First-principles data

trigonal MgCd7SSe7 in P3m1 was studied in r²SCAN, where its lattice constant a equals 4.303 Å and its lattice constant c equals 28.03 Å.

Within r²SCAN, BaAg2Zn2 in Fmmm is found to have a lattice constant a of 6.773 Å, a lattice constant b of 6.804 Å, a lattice constant c of 10.04 Å, a density of 6.942 g/cm³, a mean distance to the nearest neighbour of 2.821 Å and a mean distance from Ag to its 4 nearest neighbours of 2.681 Å.

Within r²SCAN+D3(BJ), Y substituting for Ti in monoclinic TiS3 in P2_1/m (sublattice concentration 1/8) is found to have a lattice constant a of 5.018 Å, a lattice constant b of 3.444 Å, a lattice constant c of 8.918 Å, a mean distance from the doped site to its 8 nearest neighbours of 2.744 Å and a change in volume per atom of 3.857 %.

Within r²SCAN, In substituting for Sn in hexagonal YRh2Sn in P6_3/mmc (sublattice concentration 1/8) is found to have a lattice constant a of 4.462 Å, a lattice constant c of 8.974 Å, a mean distance from the doped site to its 6 nearest neighbours of 2.705 Å and a change in volume per atom of 0.029 %.

BaSrPd2Zn2 in C2/m was studied in PBEsol, where its lattice constant a equals 7.655 Å, its lattice constant b equals 4.390 Å, its lattice constant c equals 8.676 Å, its density equals 6.476 g/cm³, its mean distance to the nearest neighbour equals 2.805 Å and its mean distance from Sr to its 12 nearest neighbours equals 3.270 Å.

triclinic TaW5Mo3 in P-1 was studied in r²SCAN, where its lattice constant a equals 5.265 Å, its lattice constant b equals 7.107 Å and its lattice constant c equals 8.240 Å.

CdIn5Ga2As6Sb2 in Cm (far pair) was studied in r²SCAN, where its lattice constant a equals 14.99 Å, its lattice constant b equals 16.94 Å, its lattice constant c equals 8.691 Å and its shortest distance between the two Cd atoms equals 7.494 Å.

Cl substituting for O (site 2 of 2) in Ta2VO6 in P42/mnm (1 in 24) was studied in r²SCAN (remark: not the ground state), where its lattice constant a equals 4.824 Å, its lattice constant c equals 9.144 Å, its mean distance from the doped site to its 3 nearest neighbours equals 2.400 Å and its change in volume per atom equals 2.530 %.

Within r²SCAN, triclinic Cd3Ga2HfO8 in P1 is found to have a lattice constant a of 3.349 Å, a lattice constant b of 6.001 Å and a lattice constant c of 9.159 Å.

tetragonal CsRbMg2Bi2 in P4mm was studied in r²SCAN, where its lattice constant a equals 5.009 Å and its lattice constant c equals 8.980 Å.

Within r²SCAN, Ni substituting for Zn in monoclinic LaZnC in C2/m (sublattice concentration 1/8) is found to have a lattice constant a of 7.703 Å, a lattice constant b of 4.003 Å, a lattice constant c of 8.019 Å, a mean distance from the doped site to its 3 nearest neighbours of 2.374 Å and a change in volume per atom of -1.891 %.

Zr substituting for Hf in rhombohedral HfTi5AlC3 in R3m (sublattice concentration 1/4) was studied in r²SCAN, where its lattice constant a equals 3.068 Å, its lattice constant c equals 50.61 Å, its mean distance from the doped site to its 12 nearest neighbours equals 3.112 Å and its change in volume per atom equals 0.219 %.